Compound  Symmetry  measured  Theory  Result
corundum-type V2O3  -  bulk modulus = 171 GPa (karelianite, isothermal, pressure derivative assumed 4, high-pressure XRD)  DFT-r2SCAN  K0 201 GPa
LaTaO4  C2/c  -  DFT-HSE06  computed minimum vertical gap between the valence and conduction bands 5.87 eV; density 7.72 g/cc; energy above the convex hull of competing phases -49 meV/atom
Ba4Pb3TiO12  R-3c  -  DFT-HSE06  magnetic moment 0.00 μB/atom
Mg8B12O25Te  P-43m  -  DFT-r2SCAN  density 3.14 g/cc; energy above the convex hull of competing phases 56 meV/atom; E_coh 6.15 eV per atom
IrSb2  Pa-3  -  r²SCAN+rVV10  shear elastic modulus 28 GPa; Young's modulus (Y) 79 GPa
Ge3I4Br2  P-3m1  -  DFT-HSE06  computed minimum vertical gap between the valence and conduction bands 2.39 eV
AsTe  Fm-3m  -  r²SCAN+rVV10  heat of formation 0.12 eV per atom
Be9Zn3As4Te6  C222  -  DFT-HSE06  magnetic moment 0.00 μB/atom
MgBeSe2 (103)  I-42d  -  DFT-r2SCAN  γ_surf 0.66 J m-2
NaLa23V7O44(PO4)  Pm  -  DFT-HSE06  heat of formation -3.28 eV per atom
UNiSi2  Cmcm  -  DFT-r2SCAN  computed electronic band gap 0.00 eV
LiSr2BiTe  P63/mmc  -  DFT-HSE06  computed minimum vertical gap between the valence and conduction bands 2.08 eV; computed E_gap with SO coupling 0.92 eV
SrLaAlO4  C2/m  -  DFT-r2SCAN  heat of formation -3.45 eV per atom
CeHf3O8 (001)  P1  -  DFT-r2SCAN  γ_surf 1.36 J m-2
ArHgXe34  P-6m2  -  rev-vdW-DF2  magnetic moment 0.00 μB/atom
KCo4Ga6  Cmmm  -  DFT-r2SCAN  maximum local magnetic moment 1.05 Bohr magnetons; μ0M 0.00 T; absolute spin polarisation at the Fermi level 0.00 %; energy advantage of parallel spin alignment over the best alternative arrangement -47 meV per magnetic atom